Task: estimate the r2SCAN result for the sodium vanadium oxide NaV$_{4}$O$_{8}$ in I$\bar{4}$, tetragonal (element: Na).
Answer: average binding energy per Na atom 2.89 eV, average potential vs. Na metal for complete Na removal 2.89 V, volume expansion on Na insertion, relative to the empty host 0.2 %, energy above the convex hull of competing phases for the host emptied of all sodium 72 meV atom⁻¹ and maximum strain on full Na extraction 0.1 %